Computed values

Compound  Symmetry  Case  Theory  Result
AgCu5  P4/mmm  +0.75% uniaxial strain along [110]  DFT-PBEsol  lowest zone-center optical phonon frequency (negative if imaginary) 82.43 cm⁻¹
CrCuSi₂Te₆  R3, no. 146  -  HSE06+D3(BJ)  theoretical band gap 0.00 eV